Calculated properties

Q: What does LC-ωPBE-D3(BJ)/SMD//B3LYP-D4 with no outer waters give for the aqueous conversion of [Sn(HPO4)(H2O)3] (distorted seesaw, singlet, ligand bound by 1 phosphoryl O, protonated at phosphoryl O) to [Sn(H2PO4)(OH)(H2O)2] (seesaw, singlet, ligand bound by 1 phosphoryl O, protonated at phosphoryl O ×2) (balanced by liquid water; ligand, in any protonation state: phosphate) (remark: not checked against measurements)?
A: The ΔG⦵ at 25 °C is -3.0 kJ/mol.

Task: estimate the ωB97M-V/SMD//B3LYP-D4 with no outer waters result for the aqueous conversion of [Zn(HO2)3(H2O)2]⁻ (trigonal bipyramidal, singlet, ligand bound by 3 O, protonated at O ×3) to [Zn(HO2)(H2O2)2(OH)2]⁻ (trigonal bipyramidal, singlet, ligand bound by 1 O and 2 OH, protonated at O ×3 and coordinated O ×2) (balanced by liquid water; ligand, in any protonation state: peroxide) (remark: not checked against measurements).
Answer: ΔG⦵ at 25 °C -3.3 kJ/mol

Task: estimate the LC-ωPBE-D3(BJ)/SMD//B3LYP-D4 with no outer waters result for the aqueous conversion of [Mn(HO2)(H2O)5]⁺ (octahedral, sextet, ligand bound by 1 O, protonated at O) to [Mn(HO2)(H2O)4]⁺ (trigonal bipyramidal, sextet, ligand bound by 1 O, protonated at O) (balanced by liquid water; ligand, in any protonation state: peroxide) (remark: not checked against measurements).
Answer: ΔG⦵ at 25 °C 2.2 kJ/mol

Q: What does PBE0-D3(BJ)/SMD//B3LYP-D4 with no outer waters give for the aqueous conversion of [Zn(C2H3O2)2(H2O)4] (octahedral, singlet, ligand bound by 2 carboxyl O) to [Zn(C2H3O2)2(H2O)3] (octahedral, singlet, ligand bound by 3 carboxyl O) (balanced by liquid water; ligand, in any protonation state: acetate) (remark: not checked against measurements)?
A: The ΔG⦵ at 25 °C is -5.4 kJ/mol.

Q: What does LC-ωPBE-D3(BJ)/SMD//B3LYP-D4 with no outer waters give for the aqueous conversion of [Zn(C2H3N3)2(H2O)4]²⁺ (octahedral, singlet, ligand bound by 2 ring N, protonated at ring N ×2) to [Zn(C2H3N3)2(H2O)2]²⁺ (tetrahedral, singlet, ligand bound by 2 ring N, protonated at ring N ×2) (balanced by liquid water; ligand, in any protonation state: 1,2,4-triazole) (remark: not checked against measurements)?
A: The ΔG⦵ at 25 °C is -17.2 kJ/mol.

Task: estimate the LC-ωPBE-D3(BJ)/SMD//B3LYP-D4 with no outer waters result for the aqueous conversion of [CrO2(O2)(OH)]⁻ (roughly trigonal bipyramidal, singlet, ligand bound by 2 O) to [CrO3(HO2)]⁻ (tetrahedral, singlet, ligand bound by 1 O, protonated at O) (balanced by liquid water; ligand, in any protonation state: peroxide) (remark: not checked against measurements).
Answer: ΔG⦵ at 25 °C 11.6 kJ/mol

Task: estimate the ωB97M-V/SMD//B3LYP-D4 with no outer waters result for the aqueous conversion of [NbO(HPO4)(OH)2(H2O)]⁻ (distorted octahedral, singlet, ligand bound by 2 phosphoryl O, protonated at phosphoryl O) to [NbO(HPO4)(OH)2]⁻ (square pyramidal, singlet, ligand bound by 2 phosphoryl O, protonated at phosphoryl O) (balanced by liquid water; ligand, in any protonation state: phosphate) (remark: not checked against measurements).
Answer: ΔG⦵ at 25 °C 4.5 kJ/mol

Q: What does LC-ωPBE-D3(BJ)/SMD//B3LYP-D4 with no outer waters give for the aqueous conversion of [Ca(C6H4O2)(H2O)6] (capped octahedral, singlet, ligand bound by 1 phenolic O) to [Ca(C6H4O2)(H2O)5] (capped trigonal prismatic, singlet, ligand bound by 2 phenolic O) (balanced by liquid water; ligand, in any protonation state: catecholate) (remark: not checked against measurements)?
A: The ΔG⦵ at 25 °C is 3.3 kJ/mol.

Task: estimate the PBE0-D3(BJ)/SMD//B3LYP-D4 with no outer waters result for the aqueous conversion of [Ce(H2PO4)(OH)(H2O)6]²⁺ (dodecahedral, singlet, ligand bound by 1 phosphoryl O, protonated at phosphoryl O ×2) to [Ce(H2PO4)(OH)(H2O)5]²⁺ (square antiprismatic, singlet, ligand bound by 2 phosphoryl O, protonated at phosphoryl O ×2) (balanced by liquid water; ligand, in any protonation state: phosphate) (remark: not checked against measurements).
Answer: ΔG⦵ at 25 °C 2.6 kJ/mol

Task: estimate the ωB97M-V/SMD//B3LYP-D4 with no outer waters result for the aqueous conversion of [YF(H2O)7]²⁺ (dodecahedral, singlet) to [YF(H2O)8]²⁺ (capped square antiprismatic, singlet) (H₂O(l) used to balance the equation) (remark: not checked against measurements).
Answer: ΔG⦵ at 25 °C 12.6 kJ/mol

Task: estimate the PBE0-D3(BJ)/SMD//B3LYP-D4 with no outer waters result for the aqueous conversion of [Ga(C2H3N3)(OH)(H2O)4]²⁺ (octahedral, singlet, ligand bound by 1 ring N, protonated at ring N) to [Ga(C2H3N3)(OH)(H2O)3]²⁺ (trigonal bipyramidal, singlet, ligand bound by 1 ring N, protonated at ring N) (balanced by liquid water; ligand, in any protonation state: 1,2,4-triazole) (remark: not checked against measurements).
Answer: ΔG⦵ at 25 °C 13.9 kJ/mol

Q: What does PBE0-D3(BJ)/SMD//B3LYP-D4 with no outer waters give for the aqueous conversion of [Co(C3H2O4)(H2O)4] (octahedral, quartet, ligand bound by 2 carboxyl O) to [Co(C3H2O4)(H2O)3] (trigonal bipyramidal, quartet, ligand bound by 2 carboxyl O) (balanced by liquid water; ligand, in any protonation state: malonate) (remark: not checked against measurements)?
A: The ΔG⦵ at 25 °C is 5.1 kJ/mol.

Task: estimate the ωB97M-V/SMD//B3LYP-D4 with 12 explicit outer waters and a learned potential's vibrations result for the aqueous conversion of [Mg(C2H6O7P2)(H2O)4] (octahedral, singlet, ligand bound by 2 phosphoryl O, protonated at alcohol O and phosphoryl O ×2) to [Mg(C2H6O7P2)(H2O)5] (octahedral, singlet, ligand bound by 1 phosphoryl O, protonated at alcohol O and phosphoryl O ×2) (balanced by liquid water; ligand, in any protonation state: 1-hydroxyethane-1,1-diphosphonate) (remark: not checked against measurements; unsure by about 10 kJ/mol).
Answer: ΔG⦵ at 25 °C 10.0 kJ/mol

Task: estimate the LC-ωPBE-D3(BJ)/SMD//B3LYP-D4 with no outer waters result for the aqueous conversion of [Pb(C5H7O2)(H2O)3]⁺ (roughly square pyramidal, singlet, ligand bound by 2 carbonyl O) to [Pb(C5H7O2)]⁺ (bent, singlet, ligand bound by 2 carbonyl O) (balanced by liquid water; ligand, in any protonation state: acetylacetonate) (remark: not checked against measurements).
Answer: ΔG⦵ at 25 °C -0.4 kJ/mol

Q: What does LC-ωPBE-D3(BJ)/SMD//B3LYP-D4 with no outer waters give for the aqueous conversion of [Mn(NO3)(OH)(H2O)4] (octahedral, sextet, ligand bound by 1 O) to [Mn(NO3)(OH)(H2O)2] (trigonal bipyramidal, sextet, ligand bound by 2 O) (balanced by liquid water; ligand, in any protonation state: nitrate) (remark: not checked against measurements)?
A: The ΔG⦵ at 25 °C is -8.5 kJ/mol.

Q: What does ωB97M-V/SMD//B3LYP-D4 with 12 explicit outer waters and a learned potential's vibrations give for the aqueous conversion of [Sn(C2H4NO2)(H2O)2]⁺ (seesaw, singlet, ligand bound by 1 amine N and 1 carboxyl O) to [Sn(C2H5NO2)(OH)(H2O)]⁺ (trigonal pyramidal, singlet, ligand bound by 1 carboxyl O, protonated at amine N) (balanced by liquid water; ligand, in any protonation state: glycinate) (remark: not checked against measurements; unsure by about 10 kJ/mol)?
A: The ΔG⦵ at 25 °C is 9.0 kJ/mol.

Task: estimate the LC-ωPBE-D3(BJ)/SMD//B3LYP-D4 with no outer waters result for the aqueous conversion of [Si(C2H3NO2)(OH)3]⁻ (trigonal bipyramidal, singlet, ligand bound by 1 O on N and 1 carbonyl O) to [Si(C2H4NO2)(OH)4]⁻ (trigonal bipyramidal, singlet, ligand bound by 1 O on N, protonated at amide N) (balanced by liquid water; ligand, in any protonation state: acetohydroxamate) (remark: not checked against measurements).
Answer: ΔG⦵ at 25 °C 18.0 kJ/mol

Task: estimate the ωB97M-V/SMD//B3LYP-D4 with no outer waters result for the aqueous conversion of [La(NH2OH)(H2O)7]³⁺ (dodecahedral, singlet, ligand bound by 1 O on N, protonated at amine N) to [La(NH2OH)(H2O)7]³⁺ (square antiprismatic, singlet, ligand bound by 1 amine N, protonated at O on N) (ligand, in any protonation state: hydroxylamine) (remark: not checked against measurements).
Answer: ΔG⦵ at 25 °C 9.3 kJ/mol

Task: estimate the LC-ωPBE-D3(BJ)/SMD//B3LYP-D4 with no outer waters result for the aqueous conversion of [Ga(C3H10N2)(H2O)4]³⁺ (octahedral, singlet, ligand bound by 2 amine N) to [Ga(C3H11N2)(OH)(H2O)4]³⁺ (octahedral, singlet, ligand bound by 1 amine N, protonated at amine N) (balanced by liquid water; ligand, in any protonation state: 1,3-diaminopropane) (remark: not checked against measurements).
Answer: ΔG⦵ at 25 °C 12.5 kJ/mol

Q: What does ωB97M-V/SMD//B3LYP-D4 with no outer waters give for the aqueous conversion of [Al(C5H9NO2)(OH)(H2O)4]²⁺ (octahedral, singlet, ligand bound by 1 carboxyl O, protonated at amine N) to [Al(C5H8NO2)(H2O)4]²⁺ (octahedral, singlet, ligand bound by 1 amine N and 1 carboxyl O) (balanced by liquid water; ligand, in any protonation state: L-prolinate) (remark: not checked against measurements)?
A: The ΔG⦵ at 25 °C is 5.3 kJ/mol.

Q: What does LC-ωPBE-D3(BJ)/SMD//B3LYP-D4 with no outer waters give for the aqueous conversion of [Fe(C6H5O7)(OH)(H2O)2]⁻ (octahedral, sextet, ligand bound by 1 alcohol O and 2 carboxyl O, protonated at carboxyl O) to [Fe(C6H5O7)(OH)(H2O)2]⁻ (octahedral, sextet, ligand bound by 1 alcohol OH and 2 carboxyl O, protonated at coordinated alcohol O) (ligand, in any protonation state: citrate) (remark: not checked against measurements)?
A: The ΔG⦵ at 25 °C is 4.0 kJ/mol.

Q: What does PBE0-D3(BJ)/SMD//B3LYP-D4 with no outer waters give for the aqueous conversion of [CrF2(H2O)3] (square pyramidal, quintet) to [CrF2(H2O)4] (octahedral, quintet) (balanced by liquid water) (remark: not checked against measurements)?
A: The ΔG⦵ at 25 °C is 13.9 kJ/mol.

Task: estimate the r²SCAN-D4/SMD//B3LYP-D4 with no outer waters result for the aqueous conversion of [WO2(H3SiO4)2(H2O)2] (distorted octahedral, singlet, ligand bound by 2 O, protonated at O ×6) to [WO(H3SiO4)2(OH)2(H2O)] (octahedral, singlet, ligand bound by 2 O, protonated at O ×6) (balanced by liquid water; ligand, in any protonation state: silicate) (remark: not checked against measurements).
Answer: ΔG⦵ at 25 °C -2.2 kJ/mol

Q: What does ωB97M-V/SMD//B3LYP-D4 with 12 explicit outer waters and a learned potential's vibrations give for the aqueous conversion of [GaCl2(OH)(H2O)2] (trigonal bipyramidal, singlet) to [GaCl2(OH)(H2O)] (tetrahedral, singlet) (H₂O(l) used to balance the equation) (remark: not checked against measurements; unsure by about 10 kJ/mol)?
A: The ΔG⦵ at 25 °C is 11.0 kJ/mol.